Calculated properties

Crystal, Symmetry, Functional, Result
cubic Li4Cl3Br, Pm-3m, mTASK, onset energy of strong light absorption (abs. coeff. 10/μm) 10.23 eV; R(589 nm) 5.232 %; index of refraction at 589 nm 1.593; extinction coefficient at 589 nm 0.000; index of refraction at 193 nm 1.719; extinction coefficient at 193 nm 0.000
monoclinic indium aluminum gallium antimonide InAlGa3Sb5, Cm, PBEsol, onset energy of strong light absorption (abs. coeff. 10/μm) 1.370 eV; R(589 nm) 43.99 %; index of refraction at 589 nm 4.132; index of refraction at 193 nm 0.685; extinction coefficient at 193 nm 2.137